DFT results

HCOO adsorbed on Ru(0001) precovered with 0.6 cymene per nm², 1.59 nm² cell, cymene: p-cymene
functional: optB88-vdW//rev-vdW-DF2
remark: the same calculation in rev-vdW-DF2 missed its lab check on clean surfaces; the clean surface's cell may differ in width
change in adsorption energy relative to the clean surface (positive = weaker binding): -0.05 eV

Mo(C6H6)(CO) adsorbed on Mo(110) precovered with 8.0 O per nm², 1.12 nm² cell
functional: rev-vdW-DF2
remark: this method missed its lab check on clean surfaces; the layer rearranges into a higher form than its reference, and a lower one may exist; close to its periodic image, so may depend on the cell's size; it binds differently on the clean surface
change in adsorption energy relative to the clean surface (positive = weaker binding): 1.40 eV

atomic O adsorbed on Ir(111) precovered with 1.9 (MeCp) per nm², 1.61 nm² cell
functional: rev-vdW-DF2
remark: this method missed its lab check on clean surfaces; the clean surface's cell may differ in width
change in adsorption energy relative to the clean surface (positive = weaker binding): -0.04 eV

O adatom on the Rh(111) surface with an initial O areal density of 10.2 nm⁻², 1.57 nm² cell
functional: rev-vdW-DF2
remark: this method missed its lab check on clean surfaces; the clean surface's cell may differ in width
change in adsorption energy relative to the clean surface (positive = weaker binding): 0.93 eV

Ni(iPr-amd)2 adsorbed on Al/Ni-terminated NiAl(110) precovered with 2.4 CH3 per nm², 1.64 nm² cell, iPr-amd: N,N'-diisopropylacetamidinate
functional: RPBE//rev-vdW-DF2
remark: the same calculation in rev-vdW-DF2 missed its lab check on clean surfaces; it binds differently on the clean surface
change in adsorption energy relative to the clean surface (positive = weaker binding): 0.62 eV